Calculated properties

Crystal  Space group  Functional  Shortest H–N distance [Å]  Shortest C–H distance [Å]  Shortest C–O distance [Å]  First-neighbor distance r(C–C) [Å]  Shortest C–Cl distance [Å]  Shortest C–Br distance [Å]
C₈H₇BrClNO  P2₁/c, #14  r2SCAN+rVV10  1.02  1.08  1.23  1.39  1.73  1.95